| Compound | System | Method | Remark | Thermodynamic transition level ε(-1/-2) relative to the 4H-SiC valence band maximum [eV] | Thermodynamic transition level ε(-2/-3) relative to the 4H-SiC valence band maximum [eV] |
|---|---|---|---|---|---|
| Si vacancy near the interface of SiO2 on 4H-SiC(11-20) | 4H-SiC region, 5.3 Å from interface no. 2, 4 C in the site's first coordination shell | r2SCAN | one site in one model; the same calculation in HSE06 missed its lab check | 1.99 | 2.48 |